Simulation summary

* La2Y2Ge2O (space group I4/mmm): r2SCAN meta-GGA DOS within ~0.4 eV of EF 0.734 states/eV per atom
* Hf2TaNb3C6 (space group P-3m1): DFT (PBEsol) DOS within ~0.4 eV of EF 0.319 states/eV per atom
* BaNb4O6 (space group Cmmm), P substituting for O (4-fold site), 1 in 18: HSE06 hybrid DFT DOS within ~0.4 eV of EF 0.185 states/eV per atom
* MoSi2-type Ti2Pd (space group I4/mmm), Ru(Ti) defect, site fraction 1/18: GAM DOS within ~0.4 eV of EF 0.912 states/eV per atom
* Co2CuAl2 (space group I4/mmm): r2SCAN meta-GGA DOS within ~0.4 eV of EF 0.589 states/eV per atom, spin polarization P close to the Fermi level -52.34 %, highest spin moment of any atom 1.544 μB
* D022 titanium trialuminide: vdW-DF3-opt1 DOS within ~0.4 eV of EF 0.473 states/eV per atom
* Sr2Au3Zn4Al (space group C222): r2SCAN+SOC DOS within ~0.4 eV of EF 0.417 states/eV per atom
* La2Rh3CuAl4 (space group P-4m2), Mn substituting for Rh (4-fold site), 1 in 12: HSE12s DOS within ~0.4 eV of EF 0.583 states/eV per atom, spin polarization P close to the Fermi level 2.02 %, total magnetic moment per cell 3.867 μB, highest spin moment of any atom 4.432 μB
* NbWS3Te (space group Pmm2), Sb(W) defect (10-fold site), site fraction 1/4: r2SCAN+rVV10 DOS within ~0.4 eV of EF 0.366 states/eV per atom
* TiAl3-type Pd3In (space group I4/mmm), Ni(Pd) defect (site 1 of 2), site fraction 1/24: HSE06 hybrid DFT DOS within ~0.4 eV of EF 0.315 states/eV per atom
* TaSn2PtSe8 (space group P3m1): HSE12s DOS within ~0.4 eV of EF 0.171 states/eV per atom
* WC-type niobium nitride (space group P-6m2), Sb(Nb) defect, site fraction 1/18: vdW-DF2 DOS within ~0.4 eV of EF 0.141 states/eV per atom
* Pt3Ni4 (space group R-3m), Ir(Pt) defect (next to 3 Ni and 9 Pt), doped with 8.33% iridium: r2SCAN meta-GGA DOS within ~0.4 eV of EF 0.981 states/eV per atom, spin polarization P close to the Fermi level -44.43 %, total magnetic moment per cell 15.42 μB, highest spin moment of any atom 1.006 μB
* Ti2CAs (space group R-3m), vanadium-for-Ti substitution, site fraction 1/14: r2SCAN+rVV10 DOS within ~0.4 eV of EF 0.550 states/eV per atom
* HfAuAg (space group I4mm), neutral V(Ag) defect, 27 atoms/cell: rev-vdW-DF2 DOS within ~0.4 eV of EF 0.517 states/eV per atom
* FeCo2PtNi4 (space group P4mm): r2SCAN meta-GGA DOS within ~0.4 eV of EF 0.821 states/eV per atom, spin polarization P close to the Fermi level -63.42 %, highest spin moment of any atom 2.996 μB
* Nb2WCN2 (space group P-6m2), neutral V(C) defect, 24 atoms/cell: DFT (PBEsol) DOS within ~0.4 eV of EF 0.388 states/eV per atom
* Y5Ge3 (space group P63/mcm), Sb substituting for Ge, 1 in 12: HSE06 hybrid DFT DOS within ~0.4 eV of EF 0.439 states/eV per atom
* ordered Zr0.875Ti0.125N (space group P4/mmm), neutral V(N) defect (site 4 of 4), 32 atoms/cell: HSE06 hybrid DFT DOS within ~0.4 eV of EF 0.325 states/eV per atom
* LuCu2O4 (space group I41/a), Zn substituting for Cu, 1 in 8: HSE06 hybrid DFT DOS within ~0.4 eV of EF 0.000 states/eV per atom, total magnetic moment per cell 3 μB, highest spin moment of any atom 0.710 μB
* Cu6InO8 (space group Fm-3m), Pb(In) defect, site fraction 1/4: DFT-LDA DOS within ~0.4 eV of EF 0.433 states/eV per atom
* RhCuAl2 (space group Fm-3m): TM DOS within ~0.4 eV of EF 0.378 states/eV per atom
* ZnInSn (space group F-43m), Ga(Zn) defect, site fraction 1/8: r2SCAN meta-GGA DOS within ~0.4 eV of EF 0.430 states/eV per atom
* Heusler MnCo2Ge, Cr(Ge) defect, site fraction 1/8: r2SCAN meta-GGA DOS within ~0.4 eV of EF 0.404 states/eV per atom, spin polarization P close to the Fermi level 72.78 %, total magnetic moment per cell 42.01 μB, highest spin moment of any atom 3.270 μB
* Sn6CGe5 (space group P1), Si(Ge) defect (site 5 of 5), site fraction 1/10: r2SCAN meta-GGA DOS within ~0.4 eV of EF 0.156 states/eV per atom
* Ca2PtAl3 (space group P6_3/mmc), neutral V(Al) defect, 36 atoms/cell: r2SCAN+SOC DOS within ~0.4 eV of EF 0.361 states/eV per atom
* Pt2Al (space group Pnma), Zn(Al) defect, site fraction 1/8: r2SCAN+rVV10 DOS within ~0.4 eV of EF 0.352 states/eV per atom
* platinum ditelluride (PtTe2) (space group P-3m1): r2SCAN+D3(BJ)+SOC DOS within ~0.4 eV of EF 0.368 states/eV per atom
* Ti5Si (space group R32): HSE06 hybrid DFT DOS within ~0.4 eV of EF 0.535 states/eV per atom
* YCuAl2 (space group C2/m), neutral Cu vacancy (site 1 of 2), 36-atom cell: r2SCAN+SOC DOS within ~0.4 eV of EF 0.497 states/eV per atom
* CaMgIn (space group I4/mmm): DFT-LDA DOS within ~0.4 eV of EF 0.619 states/eV per atom
* Ca2Ir4Ga3Al (space group P-4m2): DFT (PBEsol) DOS within ~0.4 eV of EF 0.425 states/eV per atom